Computed values

At the DFT (r2SCAN) level, AlTa6C3S6 (C2/m) shows a minimum tantalum–carbon bond distance d_min of 2.20 angstrom and a minimum aluminum–sulfur bond distance d_min of 2.40 angstrom.

According to DFT (r2SCAN), Mn3NiAl4 (P4/mmm) has a minimum nickel–aluminum bond distance d_min of 2.48 angstrom and a minimum manganese–aluminum bond distance d_min of 2.65 angstrom.

At the DFT (r2SCAN) level, Y3CoC4 (P-1) shows a shortest C–C bond length of 1.35 angstrom, a minimum cobalt–carbon bond distance d_min of 1.79 angstrom and a minimum yttrium–carbon bond distance d_min of 2.40 angstrom.

According to DFT (r2SCAN), MnNi4Sn (C2/m) has a shortest Ni–Ni bond length of 2.48 angstrom, a minimum manganese–nickel bond distance d_min of 2.54 angstrom and a minimum nickel–tin bond distance d_min of 2.60 angstrom.

At the r2SCAN+rVV10 level, PuCl2F2 (Cmmm) shows a minimum plutonium–fluorine bond distance d_min of 2.03 angstrom and a minimum plutonium–chlorine bond distance d_min of 2.69 angstrom.

According to DFT (r2SCAN), Y4Rh3Ga (Pmm2) has a minimum rhodium–gallium bond distance d_min of 2.59 angstrom and a minimum yttrium–rhodium bond distance d_min of 2.80 angstrom.

According to DFT (r2SCAN), SrRu2Si2 (Fddd) has a minimum ruthenium–silicon bond distance d_min of 2.31 angstrom and a minimum strontium–silicon bond distance d_min of 3.30 angstrom.

At the DFT (r2SCAN) level, Sc4Ti2C3S3 (C2/c) shows a minimum titanium–carbon bond distance d_min of 2.14 angstrom, a minimum scandium–carbon bond distance d_min of 2.30 angstrom and a minimum scandium–sulfur bond distance d_min of 2.59 angstrom.

According to DFT (r2SCAN), TaNbFe2Sb2 (Pm) has a minimum iron–antimony bond distance d_min of 2.56 angstrom, a minimum niobium–iron bond distance d_min of 2.56 angstrom and a minimum tantalum–iron bond distance d_min of 2.56 angstrom.

According to DFT (r2SCAN), GdIrGe2 (Immm) has a minimum iridium–germanium bond distance d_min of 2.46 angstrom, a shortest Ge–Ge bond length of 2.48 angstrom, a minimum gadolinium–germanium bond distance d_min of 2.96 angstrom and a minimum gadolinium–iridium bond distance d_min of 3.18 angstrom.

At the DFT (r2SCAN) level, K2U3N6 (C2/m) shows a minimum uranium–nitrogen bond distance d_min of 2.13 angstrom and a minimum potassium–nitrogen bond distance d_min of 2.99 angstrom.

According to r2SCAN+U+rVV10, LiTlMoCl6 (C2) has a minimum molybdenum–chlorine bond distance d_min of 2.36 angstrom, a minimum lithium–chlorine bond distance d_min of 2.48 angstrom and a minimum thallium–chlorine bond distance d_min of 3.08 angstrom.

At the r2SCAN+rVV10 level, Ca6Sn2NSe (Fm-3m) shows a minimum calcium–nitrogen bond distance d_min of 2.37 angstrom, a minimum calcium–selenium bond distance d_min of 2.76 angstrom and a minimum calcium–tin bond distance d_min of 3.63 angstrom.

At the DFT (r2SCAN) level, Mg3ZrAu2 (Pmc21) shows a minimum magnesium–gold bond distance d_min of 2.72 angstrom and a minimum zirconium–gold bond distance d_min of 2.91 angstrom.

At the r2SCAN+rVV10 level, K3LuCl6 (R-3) shows a minimum lutetium–chlorine bond distance d_min of 2.58 angstrom and a minimum potassium–chlorine bond distance d_min of 3.04 angstrom.

At the DFT (r2SCAN) level, Hf8MnCo2 (C2/m) shows a minimum hafnium–cobalt bond distance d_min of 2.40 angstrom and a minimum hafnium–manganese bond distance d_min of 2.58 angstrom.